Simulation summary

HSE06 gives glassy S43.2Se39.8Ge17 (remark: a learned potential made the glass) a calculated gap without tail states of 2.742 eV.

HSE06 gives glassy S53As29Si13Ge5 (remark: a learned potential made the glass) a calculated gap without tail states of 2.658 eV.